According to rev-vdW-DF2, a V_C⁰ center (site 3 of 5) in monoclinic WTa3HfC5 [Cm, #8] (30-atom cell) has an electronic density of states near the Fermi level (within about 0.4 eV) of 0.322 states/eV per atom.

According to GGA-PBEsol, a neutral Nb vacancy (next to 2 C and 4 N) in Ti3Nb2CN4 [Cm] (30-atom cell) has an electronic density of states near the Fermi level (within about 0.4 eV) of 0.335 states/eV per atom.

At the BLYP level, TaNbO4 [Pmmm] shows an electronic density of states near the Fermi level (within about 0.4 eV) of 0.426 states/eV per atom.

At the GGA-PBEsol level, a P_C center (site 5 of 5) in tetragonal Nb3Hf5C8 [P4/mmm, #123] (6.25% P) shows an electronic density of states near the Fermi level (within about 0.4 eV) of 0.278 states/eV per atom.